DFT results

La3IrPt (C2/m), (110) surface, 8.2 Å film by optPBE-vdW -> average DOS within approximately ±0.2 eV of the Fermi level 0.951 states/eV per atom